DFT results

crystal & case & functional & remark & result \\
\hline
amorphous SiO$_{2}$ with 4.1 OH/nm² & reaction O-H* + WCl5 → O-WCl4* + HCl at a full inhibitor layer of bis(dimethylamino)dimethylsilane (bound by SiMe2(NMe2)2 + H* → SiC4H12N* + C2H7N; 2.1 per nm²), 1.45 nm² cell, gas at 10 Pa & transition-state theory on r2SCAN+rVV10 & not checked against measurements; one patch of a glass that a learned potential made; the slab has a lower form; with estimated vibrations & −k$_{B}$ d ln k$_{des}$/d(1/T) of the gaseous product at 400 °C 0.34 eV; log10(A$_{des}$ / s⁻¹) for the gaseous product at 400 °C 15.6; base-10 logarithm of the product desorption rate constant in s⁻¹ at 400 °C 13.0 \\
silicon (Si) & Mg on a lattice site (MgSi), charge -1, spin 1/2, about C3v symmetry, nucleus: Si with 4 Si at 2.35 to 2.36 Å, 3.65 Å from the atom with the most spin, mean of 3 alike & PBEsol on HSE06 geometries & - & Voronoi spin population of the atom 0.032 electrons \\
gaseous MoCl(OMe) & name: chloro(methoxo)molybdenum & PBE0-D3(BJ)//ωB97X-D3(BJ) & not checked against measurements & VIE 7.90 eV; AIE 7.41 eV; VEA 0.71 eV; adiabatic electron affinity E$_{ea}$ 1.45 eV; VDE of the anion 2.01 eV \\
amorphous InGaZnO4 & In atom (bonded to 5 O; to 6 O without the defect; 2.54 Å from the defect) at an O vacancy (charge 0; the missing O was bonded to 1 In, 1 Ga and 1 Zn; nearest metals Zn at 1.7 Å, Ga at 1.7 Å, In at 2.5 Å, Ga at 2.6 Å and In at 2.9 Å) & r²SCAN & such values missed their lab check, which had only other elements; a learned potential made the glass; includes a lasting rearrangement of the glass & quadrupole coupling constant C_Q of ¹¹⁵In 216 MHz; quadrupole asymmetry parameter η 0.38 \\